DFT results

transition-state theory on HSE06-D3(BJ)//r²SCAN+rVV10 predicts that the ligand transfer O* + SF4 → O-SF3* + F*, which hands F to a top Si atom (originally bonded to 4 O) on a-SiO2 with 1.4 free OH/nm² (1.45 nm^2 surface supercell) (remark: not checked against measurements; one patch of a glass that a learned potential made; the site is in a strained three-membered ring; the surface is metastable, as it has a lower form) has a log10 of the reaction rate per free site (s⁻¹) from the gas at 1 Torr and 150 °C of -3.4, a log10 of the reaction rate per free site (s⁻¹) from the gas at 1 Torr and 250 °C of -2.7, a log10 of the reaction rate per free site (s⁻¹) from the gas at 1 Torr and 350 °C of -2.2, a log10 of the rate coefficient in s⁻¹ for crossing the activation barrier from the adsorbed state, 150 °C of 3.1, a log10 of the rate coefficient in s⁻¹ for crossing the activation barrier from the adsorbed state, 250 °C of 4.6 and a log10 of the rate coefficient in s⁻¹ for crossing the activation barrier from the adsorbed state, 350 °C of 5.7. transition-state theory on RPBE//r²SCAN+rVV10 predicts that the etch step H2O2(g) → H2O (near the surface, with no covalent bond to it) + O (on the site's own Si and its neighbour Ge), with the surface's Si-Ge (the named bond) parted (the first reaction of H2O2 near the Si-Ge dimer bond of (*Ge)2(*GeH)SiH; Ge in place of three of the site's Si neighbours) on Si(100)-(2×1), with one H on each dimer atom (1.18 nm² cell) (remark: r2SCAN+rVV10 missed its lab check on barriers; another bond may react more easily) has a log10 of the reaction rate per free site (s⁻¹) from the gas at 1 Torr and 25 °C of -10.9, a log10 of the reaction rate per free site (s⁻¹) from the gas at 1 Torr and 250 °C of -5.2 and a log10 of the reaction rate per free site (s⁻¹) from the gas at 1 Torr and 600 °C of -1.9. transition-state theory on r²SCAN+rVV10 predicts that the reaction SiH3Cl(g) → SiH2Cl* + H* (dissociative adsorption) at neighbouring atoms of two dimers in one row (bare Ge and bare Ge) on 2×1-reconstructed clean Si(001) (periodic surface cell, 2.36 nm²) (remark: this method missed its lab check on barriers; a state with two lone dangling bonds may have a lower, spin-polarized form) has a log10 of the reaction rate per free site in s⁻¹ from the gas at 1 Torr and 400 °C of 0.8, a log10 of the reaction rate per free site in s⁻¹ from the gas at 1 Torr and 600 °C of 1.1, a log10 of the reaction rate per free site in s⁻¹ from the gas at 1 Torr and 800 °C of 1.3, a log10 of the reaction rate per free site in s⁻¹ from the gas at 1 Torr and 1000 °C of 1.4, a lg(k/s⁻¹), adsorbed state → TS, at 400 °C of 8.5 and a lg(k/s⁻¹), adsorbed state → TS, at 600 °C of 9.2. transition-state theory on HSE06-D3(BJ)//r²SCAN+rVV10 gives the etch step (*Ge)(*GeH)GeF2 + HCl(g) → (*Ge)GeClF2 + *GeH2 (HCl breaking the Ge-Ge chain bond; once the site has reacted with 1 HF) on H-Ge(110) surface with each top Ge atom singly terminated (supercell cross-section 1.36 nm²) (remark: r2SCAN+rVV10 missed its lab check on barriers) a log10 of the reaction rate per free site in s⁻¹ from the gas phase at 1 Torr and 25 °C of -20.3, a log10 of the reaction rate per free site in s⁻¹ from the gas phase at 1 Torr and 250 °C of -10.4, a log10 of the reaction rate per free site in s⁻¹ from the gas phase at 1 Torr and 600 °C of -5.0, a log₁₀[k(25 °C)/s⁻¹] for reaction from the adsorbed complex of -15.0, a log₁₀[k(250 °C)/s⁻¹] for reaction from the adsorbed complex of -3.4 and a log₁₀[k(600 °C)/s⁻¹] for reaction from the adsorbed complex of 2.9.